{"formula": "(110)-oriented silicon with hydrogen surface termination outside the reaction site", "case": "band of the wag of NH2 bonded to Si (mixed with the motion of the slab's own bonds; one mode per cell) at the reacting site after the step NH3(g) → NH2* + H* (at two bonded surface atoms (bare Si and bare Si)), simulation cell of 1.3 nm²", "xc": "rev-vdW-DF2", "remark": "the product may have lower forms", "harmonic frequency [cm^-1]": 432}
{"formula": "α-quartz SiO2", "sg": "P3221, #154", "case": "Li-C pair (Li_i–C_Si), charge +1, C2 symmetry, local vibrational mode: the 3rd highest of 3, in a phonon gap", "xc": "RPBE at r2SCAN's lattice", "remark": "its lab check passed, but had no case like this", "harmonic vibrational frequency [cm^-1]": 906}